Simulation summary

Within PET-MAD-S 1.6 (machine-learned potential), the TiNbCAs(11-20) surface [P-6m2, #187] (8.1 Å slab) is found to have a surface energy γ of 2.38 J/m2. Within HSE06, the (010) surface of Co6GaAl5 [Cmmm] (18.0 Å film) is found to have a theoretical bandgap energy of 0.00 eV.